Task: estimate the r2SCANh result for defect chalcopyrite CdGa2Te4 in I-4.
Answer: calculated E_g^dir 2.11 eV, calculated band gap with SOC 1.81 eV, mass per unit volume 5.53 g/cm3 and energy relative to competing phases -17 meV/atom
In the lab, it shows a density of 5.77 g/cm³ (defect chalcopyrite).

Q: What does DFT-HSE06 give for HgCl2 in Pnma?
A: The calculated E_g^dir is 4.11 eV.
As measured, it has a band gap of 4.4 eV.

Q: What does HSE06+D3 give for Sc2SeS2 in P-3m1?
A: The calculated E_g^dir is 2.12 eV, the calculated band gap with SOC is 1.83 eV, the mass per unit volume is 3.87 g/cm3 and the energy relative to competing phases is 155 meV/atom.

Q: What does DFT-HSE06 give for BiCuO2 in P21/m?
A: The calculated E_g^dir is 2.17 eV.

Q: What does r2SCANh give for ZrSi2O6 in C2/c?
A: The calculated E_g^dir is 6.67 eV, the mass per unit volume is 3.52 g/cm3 and the energy relative to competing phases is 59 meV/atom.

Q: What does PBE0 give for Ca2Hf7O16 in R-3?
A: The calculated E_g^dir is 6.77 eV, the calculated band gap with SOC is 6.74 eV, the mass per unit volume is 8.63 g/cm3 and the energy relative to competing phases is 0 meV/atom.
As measured, it has a density of 8.346 g/cm³ (powder).

Q: What does DFT-HSE06 give for Ba3AlSbO7 in I4mm?
A: The calculated E_g^dir is 3.39 eV, the mass per unit volume is 6.37 g/cm3 and the energy relative to competing phases is 76 meV/atom.

Task: estimate the DFT-HSE06 result for ordered TlSe0.5S0.5 in Fmmm.
Answer: calculated E_g^dir 1.39 eV